{"formula": "tetragonal PtRhNiTa", "sg": "I4̄m2", "xc": "DFT (r2SCAN)", "states at Fermi level with spin-orbit coupling [per eV per atom]": 0.71, "cohesive energy with spin-orbit coupling [eV/atom]": 6.22}